{"compound": "ZnCN2", "space_group": "I-42d", "method": "r2SCAN", "magnetic moment per atom [Bohr magnetons per atom]": 0.00}
{"compound": "AcIr2", "space_group": "Fd-3m, no. 227", "method": "PBE", "magnetic moment per atom [Bohr magnetons per atom]": 0.00}
{"compound": "calcium dihydrogen pyrophosphate", "space_group": "C2/c, no. 15", "method": "r2SCAN+U, scaled to measurement", "r2SCAN+U-derived photon energy of Mn(II) emission [eV]": 2.19}
{"compound": "ordered Cs0.5Li1.5Pt3", "space_group": "P-31m, no. 162", "system": "(0001) slab", "method": "PBE", "E_vac − E_F [eV]": 1.34}